{"formula": "(001)-oriented SrRuO3/P4mm-PbTiO3/SrRuO3 heterostructure with RuO2-terminated electrodes under short-circuit boundary conditions", "case": "25 cation planes thick, ending in PbO, cubic perovskite SrRuO3 strained to fit the film, abrupt single-domain model", "xc": "TASK on r2SCAN+rVV10 geometries", "remark": "not checked against measurements; carriers spilled into the film in r2SCAN+rVV10, so barriers and fields reflect a pinned band edge, not the interface", "internal electric field along the film normal (positive along the polarization) [MV/cm]": -3.2}
{"formula": "short-circuited TiN(111)/wz-Al0.67Sc0.33N(0001)/TiN(111) heterostructure with each electrode terminated by its Ti plane", "case": "8 cation planes thick, ordered alloy with zigzag chains of the rarer cation, rock-salt TiN strained to fit the film, abrupt single-domain model, with 2/3 N added for each outermost cation at its top interface, polarized away from the top interface", "xc": "TASK on r2SCAN+rVV10 geometries", "remark": "not checked against measurements; the electrode is strained by up to 5.6%; an electrode reconstructed", "internal electric field along the film normal (positive along the polarization) [MV/cm]": -0.9}
{"formula": "(001)-oriented polar orthorhombic Hf0.5Zr0.5O2 (space group Pca2_1) between short-circuited (0001)-oriented rhenium electrodes", "case": "8 cation planes thick, ordered alloy, hcp Re strained to fit the film, abrupt single-domain model, polarization counted from cubic fluorite", "xc": "TASK on r2SCAN+rVV10 geometries", "remark": "not checked against measurements; the electrode is strained by up to 5.5%", "internal electric field along the film normal (positive along the polarization) [MV/cm]": 3.8}
{"formula": "Pt(001)/P4mm-PbTiO3(001)/Pt(001) junction in short circuit", "case": "16 cation planes thick, ending in TiO2 below and PbO above, fcc Pt strained to fit the film, abrupt single-domain model, polarized away from the top interface", "xc": "PBEsol on r2SCAN+rVV10 geometries", "remark": "not checked against measurements; a band edge is near the Fermi level in r2SCAN+rVV10, so carriers may spill into the film", "internal electric field along the film normal (positive along the polarization) [MV/cm]": -3.4}
{"formula": "short-circuited metal-insulator-metal stack (metal: Pt(111), insulator: wurtzite Al0.67Sc0.33N(0001))", "case": "8 cation planes thick, ordered alloy with zigzag chains of the rarer cation, fcc Pt strained to fit the film, abrupt single-domain model, with 1/3 N added for each outermost cation at its top interface, polarized away from the top interface", "xc": "PBEsol on r2SCAN+rVV10 geometries", "remark": "not checked against measurements", "internal electric field along the film normal (positive along the polarization) [MV/cm]": -0.6}
{"formula": "a shorted capacitor of polar (Pca21) Hf0.5Zr0.5O2 (111) between Ru(0001) electrodes", "case": "6 cation planes thick, ordered alloy, hcp Ru strained to fit the film, abrupt single-domain model, polarization counted from cubic fluorite, with 1/4 O removed for each outermost cation at its top interface, polarized toward the top interface", "xc": "TASK on r2SCAN+rVV10 geometries", "remark": "not checked against measurements", "internal electric field along the film normal (positive along the polarization) [MV/cm]": 0.4}
{"formula": "short-circuited metal-insulator-metal stack (metal: Mo(110), insulator: wurtzite Al0.67Sc0.33N(0001))", "case": "8 cation planes thick, ordered alloy with zigzag chains of the rarer cation, bcc Mo strained to fit the film, abrupt single-domain model, with 2/3 N added for each outermost cation at its top interface, polarized toward the top interface", "xc": "TASK on r2SCAN+rVV10 geometries", "remark": "not checked against measurements", "internal electric field along the film normal (positive along the polarization) [MV/cm]": 3.6}
{"formula": "short-circuited HfN(111)/wz-AlN(0001)/HfN(111) heterostructure with each electrode terminated by its N plane", "case": "8 cation planes thick, rock-salt HfN strained to fit the film, abrupt single-domain model", "xc": "RPBE on r2SCAN+rVV10 geometries", "remark": "not checked against measurements", "internal electric field along the film normal (positive along the polarization) [MV/cm]": 9.0}